Simulation summary

1. PbSn2Te3 (space group Immm), (100) surface, 4.5 Å film: N12 (remark: doubtful: it includes the strain energy of another functional's geometry) E_surf 0.10 J/m²
2. montroydite (mercuric oxide) (space group Pnma): r2SCAN+D3(BJ) median optical excitation energy 5.707 eV
3. monoclinic AsSeCl (space group C2/m), two-dimensional structure, 2-layer: rVV10 energy of cleavage 0.35 J/m²
4. rhombohedral GaInF6 (space group R-3), (11-20) facet, film thickness 5.2 Å: GAM computed band gap E_g 3.97 eV
5. orthorhombic Al3As2Sb (space group Pmn21), (100) facet, film thickness 12.4 Å: HSE06 average nearest-neighbour interatomic distance 2.480 Å, vertical distance between the film's topmost and bottommost nuclei 11.29 Å, smallest interatomic separation 2.421 Å
6. rhombohedral GaGeSe (space group R-3m): r2SCAN+D3(BJ) electron effective mass m* 0.10 m₀
7. Ca2Zn3Ge (space group Pmc21), (110) surface, 11.4 Å film: r2SCAN workfunction 4.38 eV
8. Ti (space group P6/mmm), La substituting for Ti (14-fold site), 11.1% La: LAK DOS within ~0.4 eV of E_F 1.234 states/eV per atom